HSE06+D3(BJ) predicts that an O vacancy near the interface of an amorphous Al2O3 layer on a WSe2 monolayer (5.8 Å from interface 1 in a-Al2O3, coordinated by 4 Al) (remark: one site in one model; one charge is only metastable; the glass itself may hold the carrier; an unsure charge correction; a lower structure may be missing; this method missed its lab check) has a CTL (+2/+1) referenced to the VBM of single-layer WSe2 of 2.69 eV, an ε(+2/+1) below the CBM of monolayer WSe2 of -0.94 eV, a trap energy E_T − E_V for the +2/+1 transition, with respect to the a-Al2O3 valence band of 5.00 eV and an E_CBM(a-Al2O3) − ε(+2/+1) of 0.44 eV.
HISS predicts that an interstitial H defect in the near-interface region of an amorphous HfO2/monolayer WSe2 stack (on the a-HfO2 side, 4.0 Å from interface 1, bonds: 1 O at charge +1, 2 Hf at charge -1) (remark: one site in one model; the same calculation in HSE06 missed its lab check) has a CTL (+1/-1) referenced to the VBM of single-layer WSe2 of 1.24 eV.